| Compound | Symmetry | System | Method | Remark | Result | observed |
|---|---|---|---|---|---|---|
| La<sub>2</sub>VNiO<sub>6</sub> | R-3 | -0.5% biaxial strain parallel to (0001) | hybrid DFT (HSE06) | not the ground state | largest spin moment on one atom 1.690 μB | - |
| BSe | R-3m | under 1 GPa | TASK | - | hole mass (harmonic mean over directions) 0.530 m_e | - |
| In<sub>2</sub>CF<sub>2</sub> | R-3m | - | HSE06+D3(BJ) | - | calculated band gap 0.00 eV | - |
| SrAgAuSiTe<sub>3</sub>Se | P1 | - | evGW@r2SCAN | - | calculated smallest direct gap 1.615 eV | - |
| NaCu2InTiSe4 | P-42m | - | DSH | - | calculated band gap 2.37 eV | - |
| ZrPt<sub>2</sub>Si<sub>2</sub> | I4/mmm | - | DFT (PBEsol) | - | density of states within about 0.2 eV of the Fermi level 0.665 states/eV per atom | - |
| Sr<sub>6</sub>ZnGa | Cmmm | - | SevenNet-l3i5 (machine-learned potential) | - | volume 43.3 Å³/atom | - |
| 2H-Si<sub>0.5</sub>Ge<sub>0.5</sub> | - | - | TPSS | - | calculated band gap 0.49 eV | Si0.5Ge0.5 (alloy, amorphous): optical gap = 1.45 eV (film, hydrogenated a-Si,Ge:H, about 50 at.% Ge, glow discharge, Tauc plot) |
| TiTe<sub>3</sub> | P4/mmm | - | MACE-MPA-0 (machine-learned potential) | - | lowest optical phonon at the zone centre (negative if imaginary) 39.07 cm⁻¹ | - |
| K<sub>2</sub>CdSnBr<sub>6</sub> | R3 | - | optB88-vdW | doubtful: it includes the strain energy of another functional's geometry | formation energy -1.47 eV/atom | - |
| CaAl<sub>2</sub>Te<sub>4</sub> | P-42m | - | r2SCAN+rVV10 | doubtful | hole mass (harmonic mean over directions) 0.844 m_e | - |
| C<sub>5</sub>H<sub>5</sub>ClIN | P2<sub>1</sub>/m | -0.75% uniaxial strain parallel to [001] | evGW0@PBEsol | - | calculated band gap 4.83 eV | - |